First-principles data

compound & symmetry & theory & remark & heat of formation [eV atom⁻¹] \\
\hline
orthorhombic AgHg2BSe2S2 & Pmn21, orthorhombic & DFT-LDA & doubtful: it includes the strain energy of another functional's geometry & -0.21 \\
trigonal ordered TaMoSe2.5Te1.5 & P3m1, trigonal & optB88-vdW & doubtful: it includes the strain energy of another functional's geometry & -0.52 \\
Lu2CS & P63/mmc & mBEEF & - & -1.44 \\
orthorhombic Zr2Sn & Cmmm, orthorhombic & r²SCAN+rVV10 & - & -0.53 \\